Computed values

At the r2SCAN meta-GGA level, orthorhombic Ni2MnY2 in Cmce shows a ΔEf of -0.29 eV atom⁻¹.